Q: What does rev-vdW-DF2 give for an ordered monolayer of the alkene C9H10 (Si-H* + R-CH=CH2 → Si-CH2CH2R*, R = benzyl) on Si(111):H (1 H per topmost Si) (3.13 molecules/nm², 2 per cell)?
A: The average number of molecule–surface bonds is 1 per molecule and the average C–Si bond length (molecule–surface) is 1.92 Å.

Q: What does TASK on r2SCAN+rVV10 geometries give for a shorted capacitor of wurtzite AlN (0001) between Pt(111) electrodes (8 cation planes thick, fcc Pt strained to fit the film, abrupt single-domain model, with 1/3 N removed and 1/3 O added for each outermost cation at its top interface, at the bottom electrode) (remark: the same calculation in r2SCAN+rVV10 missed its lab check; an electrode reconstructed; includes any change in the interface's bonding)?
A: The change in electron barrier height on polarisation reversal (pointing away from the electrode minus towards it) is -0.05 eV.

Q: What does r2SCAN give for a freestanding nanowire (growth direction [110], diameter 0.56 nm) of Al3Hf [I4/mmm, no. 139] (D0_22, 8-atom repeat unit (Al6Hf2), T = 300 K, axial transport) (remark: not checked against measurements; partly reconstructed from the ideal cut; magnetic here, unlike the bulk, perhaps spuriously; functionals differ widely on its moments)?
A: The G_ball (ΔE_F = -0.2 eV) is 2.80 G₀, the G_ball (ΔE_F = -0.1 eV) is 2.07 G₀, the G_ball (ΔE_F = +0.1 eV) is 2.35 G₀ and the G_ball (ΔE_F = +0.2 eV) is 2.42 G₀.

Q: What does r2SCAN give for Mg on Ga's site next to Se on As's site in zinc-blende GaAs [F-43m] (in its lowest form at each charge)?
A: The minimum principal component of the elastic dipole tensor for q = 0 (positive = expansive) is 3.4 eV, the P_2 (q = 0), elastic dipole tensor eigenvalue with P_1 ≤ P_2 ≤ P_3 (positive for expansion) is 4.3 eV and the largest eigenvalue of the defect force-dipole tensor at charge 0 (positive when the defect expands the lattice) is 4.3 eV.

Q: What does r2SCAN give for chromium diffusion via vacancies in vanadium aluminium carbide [P6_3/mmc, no. 194] (on the Al sublattice, in a pair with one Al vacancy) (remark: this method missed its lab check)?
A: The activation energy of diffusion at a fixed vacancy concentration is 1.05 eV.

Q: What does r2SCAN+rVV10//rev-vdW-DF2 give for the reaction AlH(CH3)2* → Al(CH3)2* + H* on Al/Sc-terminated Al3Sc(111) precovered with 2.5 acac per nm² (2.03 nm² cell, acac: acetylacetonate) (remark: this method puts whole depositions too far uphill)?
A: The reaction energy with each species adsorbed separately is -0.82 eV.

Task: estimate the LAK on r2SCAN geometries result for an O atom (bonded to 3 In and 1 Zn; 3.02 Å from the defect) at interstitial H (charge -1; as a hydroxyl; nearest metals Zn at 2.5 Å, Zn at 2.6 Å, Zn at 2.6 Å, In at 2.7 Å and In at 2.8 Å) in amorphous In-Zn-O with In:Zn = 2:1 (remark: such values missed their lab check; a learned potential made the glass; it may ionize in a larger cell; metals trap two of the electrons, and in HSE06 such forms are almost never as stable as charge +1).
Answer: nuclear quadrupole coupling constant C_Q of ¹⁷O 2.57 MHz

Q: What does r2SCAN give for an O atom (bonded to 3 Ga; to 2 Ga and 1 Zn without the defect; 2.82 Å from the defect) at an O vacancy holding one H (charge +1; as H on metal; the missing O was bonded to 3 Ga and 1 Zn; nearest metals Ga at 1.7 Å, Ga at 2.1 Å, Ga at 2.3 Å, Zn at 2.8 Å and Ga at 3.5 Å) in amorphous Ga-Zn-O with Ga:Zn = 5:1 (remark: not checked against measurements; a learned potential made the glass; without the cell's charged background, about 0.2 eV higher per unit of positive charge; with the core hole its sign may differ)?
A: The initial-state ΔBE(O 1s) vs. the O mean in the defect-free film is 0.10 eV and the initial-state oxygen 1s core-electron binding energy minus that of the same atom without the defect is 0.23 eV.

Q: What does binary-encounter-Bethe (BEB) theory on G0W0 levels//ωB97X-D3(BJ) give for gaseous Ta(NtBu)(NEtMe)2 (name: (tert-butylimido)bis(ethylmethylamido)tantalum) (remark: not checked against measurements)?
A: The total ionisation cross section σ_ion for 50 eV electrons is 42.1 Å², the total ionisation cross section σ_ion for 70 eV electrons is 44.1 Å², the total ionisation cross section σ_ion for 100 eV electrons is 42.5 Å², the total ionisation cross section σ_ion for 200 eV electrons is 33.3 Å², the total ionisation cross section σ_ion for 500 eV electrons is 19.4 Å² and the total ionisation cross section σ_ion for 1000 eV electrons is 11.7 Å².

Q: What does r2SCAN+rVV10 give for Nb single atom + V_S(top) in free-standing 1T-HfS2 monolayer (in its adsorbed configuration, reached from the upper face)?
A: The q_Bader(Nb) is 0.49 e, the Hirshfeld spin population of Nb, N↑ − N↓ is 0.72 μ_B, the total magnetic moment is 1 μ_B, the minimum Nb–S distance is 2.41 Å and the minimum Nb–Hf distance is 2.88 Å.

Q: What does harmonic transition-state theory on rev-vdW-DF2 give for the reaction SiH4* → SiH3* + H* on Si-terminated CoSi2(111) precovered with 2.7 Me-amd per nm² (1.49 nm² cell, Me-amd: N,N'-dimethylacetamidinate) (remark: this method missed its lab check on clean surfaces' barriers; the layer has a lower arrangement that the search missed; counts from the reactant's rearranged layer)?
A: The base-10 logarithm of the reaction probability per incident gas molecule at 300 °C, if not blocked by the layer is -5.8.

Q: What does r2SCAN+rVV10//rev-vdW-DF2 give for CH2NH2 on the Al-terminated (110) surface of D0₂₃ ZrAl3 (remark: the same calculation in rev-vdW-DF2 missed its lab check)?
A: The ΔE_form with CH4, NH3 and H2 gases as the energy reference is 0.10 eV.

Q: What does rev-vdW-DF2 on r2SCAN+rVV10 geometries give for the reaction Si-O + NH3 → Si-NH2 + H-O of one molecule with one Si-O bond in densified amorphous SiO2 (at the bond with the lowest transition state found) (remark: barely checked against measurements; the glass is a bond-switching model; probably about 0.2 eV too low, to judge by coupled cluster on molecules)?
A: The E_a (from the molecule's lowest state next to the bond) is 0.85 eV.

Task: estimate the HSE06 result for a near-interface O interstitial at Al2O3 on GaN(0001) (5.4 Å into the GaN from interface 2, the N face, (000-1), of GaN against Al2O3, bonded to 4 Ga at charge +2, bonded to 2 Ga + 1 N at charge 0) (remark: one site in one model; includes a wider rearrangement of the stack; the defect moves or rebonds away from this site; this method missed its lab check; includes rebonding).
Answer: position of the vertical +1 → 0 level above the top of the valence band of GaN 2.80 eV, reorganization energy in the final charge state, q = +1 → 0 1.14 eV, position of the vertical 0 → +1 level above the top of the valence band of GaN -0.18 eV, reorganization energy in the final charge state, q = 0 → +1 1.85 eV and mass-weighted displacement ΔQ between charge states +1 and 0 11.2 amu^½ Å

Task: estimate the HSE06 result for Er on Be's site in wurtzite BeO [P63mc] (with the pure elements as reservoirs) (remark: the guest's 4f shell is frozen; not checked against measurements).
Answer: formation energy in the -3 charge state with the Fermi level at the valence band maximum 32.16 eV

Task: estimate the HISS result for a silicon dangling bond back-bonded to three O atoms with an Cl atom added, near the interface of SiO2 on silicon(001) (model 2) (2.6 Å from interface 1 on the amorphous SiO2 side) (remark: one site in one model; the site was built around H, so may be tight; a lower structure may be missing; not checked against measurements).
Answer: ΔE_pass (molecular Cl2 reference, E_F at Si midgap, negative if exothermic) -3.42 eV and energy change on passivation by HCl, giving off 1/2 H2, with the Fermi level at the centre of the silicon band gap (negative if energy is released) -2.40 eV

Q: What does LAK on r2SCAN geometries give for an In atom (bonded to 6 O at 2.13 to 2.42 Å) in amorphous In-Zn-O with In:Zn = 5:1 (quenched sample no. 6, free of defects) (remark: such values missed their lab check, which had only other elements; a learned potential made the glass)?
A: The ¹¹⁵In C_Q is 233 MHz.

Task: estimate the PBEsol result for N diffusion along the coincidence-site-lattice interface between Mo(110) and Ru(0001) (heterointerface cell of 15:16 surface cells at 24.7°, Ru lattice strained to fit by 3% and 0.9%) (remark: the same calculation in r2SCAN missed its lab check; an idealized interface).
Answer: diffusion activation energy along [-111], including any defect formation 1.30 eV, diffusion activation energy along [1-12], including any defect formation 1.30 eV, activation energy difference relative to bulk diffusion, along the easiest direction 0.51 eV and activation energy in the easiest direction minus the bulk value, plus the segregation energy -0.32 eV

Q: What does DD-PBE0 on HSE06 geometries give for Ru on Al's site in α-Al2O3 [R-3c] (charge +1, spin 1, about C1 symmetry, nucleus: Ru with 6 O at 1.93 to 1.99 Å, part of the defect and with the most spin) (remark: transition-metal guests' couplings missed their lab check; the orbital term is left out, and may be large)?
A: The A_iso(¹⁰¹Ru) is 83.5 MHz and the axial HFC constant b for Ru-101 (A_parallel = a + 2b) is -20.3 MHz.

Q: What does r2SCAN give for a Ga atom (with a share of the trapped electrons; neighbours O at 1.89, 1.95 and 1.98 Å; nearest metal Ga at 2.59 Å; 1.41 Å from the defect) at an O vacancy (charge 0; the missing O was bonded to 3 Ga; nearest metals Ga at 1.4 Å, Ga at 1.6 Å, Ga at 2.8 Å, Ga at 3.2 Å and Ga at 3.4 Å) in amorphous In-Ga-O with In:Ga = 1:5 (remark: such values missed their lab check; a learned potential made the glass)?
A: The gallium-71 quadrupolar coupling C_Q is -20.8 MHz and the electric field gradient asymmetry parameter is 0.68.

Task: estimate the DD-PBE0 on r2SCAN geometries result for an additional nickel atom in the amorphous Zr2Al2O7 matrix (charge +1, Fermi level at the gap centre, ⟨lowest-energy site⟩ averaged over the simulation cells) (remark: not checked against measurements; a learned potential made the glass).
Answer: solution energy relative to an isolated Ni atom -3.08 eV

Task: estimate the PBEsol + Kubo-Greenwood result for the amorphous phase of Ni54Al36O10 (melt-quenched, static structure) (remark: the same calculation in r2SCAN missed its lab check on glasses; its elements have begun to separate, so it may depend on the cell's size; a learned potential made the glass).
Answer: residual electrical resistivity ρ_res 121 μΩ cm

Q: What does optB88-vdW//rev-vdW-DF2 give for *AlHF2 → *AlF2 + *H on Ni2Al3(10-11) (Al-terminated) (remark: this method puts whole depositions too far uphill)?
A: The reaction energy with each species adsorbed separately is 0.33 eV.

Task: estimate the LAK on r2SCAN geometries result for bulk SiGe (F-43m) in which 0.926% of the germanium sites are occupied by nitrogen (impurity density 2.2×10²⁰ cm⁻³) (non-SOC calculation, atomically ordered alloy, regular array of charge-neutral dopants, local symmetry 3m, undoped lattice constants from r2SCAN) (remark: not checked against measurements).
Answer: host-core-aligned shift of the valence band maximum (VBM) with doping -0.010 eV, remaining spectral weight at the top of the valence band 95 %, proportion of the VBM wavefunction residing on N 0.5 %, valence band edge spin splitting (minority minus majority) -0.010 eV, CBM energy of the doped crystal relative to the pristine CBM, after alignment at the host cores -0.014 eV and remaining spectral weight at the bottom of the conduction band 74 %

Task: estimate the PBE0-D3(BJ)//ωB97X-D3(BJ) result for the process e⁻ + Sb(NCO)3 → Sb(NCO)2 + NCO⁻ (dissociative attachment, gas phase) (remark: not checked against measurements).
Answer: thermochemical reaction threshold ΔE(0 K) -0.07 eV

Q: What does r2SCAN ΔSCF on r2SCAN+rVV10 geometries give for a surface Hf atom (bonded to 4 O and 2 F, and to O of the adsorbate; 3.3 Å below the adsorbate-free surface's top heavy atom) beside intact adsorbed hexafluoroacetylacetone (enol) on amorphous HfO2 with 6.7 F atoms/nm² (surface coverage 0.84 nm⁻²) (remark: its lab check passed, but had no case like this; one small patch, and a learned potential made the glass; the surface is metastable, as it has a lower form; a bond of the surface opens; less sure for a transition metal in a compound)?
A: The Hf 4f7/2 BE shift from the substrate signal is 0.91 eV, the initial-state component of the Hf 4f7/2 binding energy shift with respect to the substrate line is 0.80 eV and the final-state term of ΔE_B(Hf 4f7/2) relative to the substrate peak is 0.11 eV.

Task: estimate the HSE06 result for a magnesium substitutional on aluminum complexed with a hydrogen interstitial in aluminium nitride (charge +1, spin 1/2, about Cs symmetry, nucleus: Al with 4 N at 1.87 to 1.91 Å, 1.91 Å from the atom with the most spin).
Answer: quadrupole coupling constant C_Q(²⁷Al) 5.10 MHz, asymmetry parameter η 0.14, ∫(ρ↑ − ρ↓) dV over the atom's Voronoi cell -0.001 electrons, s-orbital spin population in the atom's PAW sphere -0.003 electrons, p-orbital spin population in the atom's PAW sphere -0.003 electrons and d-orbital spin population in the atom's PAW sphere 0.005 electrons

Task: estimate the optB88-vdW//rev-vdW-DF2 result for AlH(CH3)2 adsorbed on (110)-oriented, Al/Co-terminated CoAl after prior adsorption of 6.6 CO per nm² (simulation cell of 0.91 nm² in the surface plane) (remark: the same calculation in rev-vdW-DF2 missed its lab check on clean surfaces).
Answer: E_ads (negative if bound) -1.96 eV

Task: estimate the HSE06 on r2SCAN geometries result for an O atom (bonded to 1 Ga and 2 Zn; 2.08 Å from the defect) at an O vacancy (charge 0; the missing O was bonded to 3 Ga; nearest metals Ga at 2.2 Å, Ga at 2.3 Å, Ga at 2.3 Å, Zn at 2.8 Å and Ga at 3.1 Å) in amorphous In-Ga-Zn oxide (In:Ga:Zn = 1:4:1) (remark: such values missed their lab check; a learned potential made the glass; includes a lasting rearrangement of the glass).
Answer: nuclear quadrupole coupling constant C_Q of ¹⁷O 5.59 MHz

Q: What does HSE06 give for Al_Si near the SiO2/Al0.25Ga0.75N polar-face interfaces (5.7 Å from the N-face Al0.25Ga0.75N (000-1) interface (interface 2) into the amorphous SiO2, bonded to 4 O) (remark: one site in one model)?
A: The integrated spin density in charge state +2 is 1 μ_B, the nearest-neighbor distance of the Al atom, to O, charge state +2 is 1.689 Å, the IAO charge on the aluminum atom (q = +2) is 1.44 e and the largest atomic Hirshfeld spin population, on O, charge state +2 is 0.50 μ_B.

Q: What does transition-state theory with Eckart tunneling on PW6B95-D3(BJ)//ωB97X-D3(BJ) give for the gas-phase formation of GaF2I and SiH2FI from GaF3 and SiH2I2 via ligand exchange (remark: not checked against measurements; overstated, as the saddle lies below the reactants)?
A: The log10 k at 100 °C (high-pressure limit, k in cm³ molecule⁻¹ s⁻¹) is -9.7, the log10 k at 200 °C (high-pressure limit, k in cm³ molecule⁻¹ s⁻¹) is -9.9, the log10 k at 300 °C (high-pressure limit, k in cm³ molecule⁻¹ s⁻¹) is -10.5 and the log10 k at 400 °C (high-pressure limit, k in cm³ molecule⁻¹ s⁻¹) is -11.1.

Task: estimate the ωB97X-D3(BJ) result for the activated complex through which Ti(CH3)Cl3 and SiCl4 exchange ligands in the gas phase to form TiCl4 and SiCl3CH3 (along the singlet reaction coordinate).
Answer: r_Si–C (forming bond) 2.28 Å and MBO(Si···C) for the bond being formed 0.52